MACE-MPA-0+D3(BJ) (machine-learned potential) predicts that BiSbTe₂ in No. 156 ((0001) plane strained biaxially by -3.6%) has a volume of 31.7 A^3/atom.
MACE-MPA-0 (machine-learned potential) gives MgZnGe₂O₄ in No. 6 (ordered Pm structure with 50% unlike-atom pairs) a volume of 15.4 A^3/atom.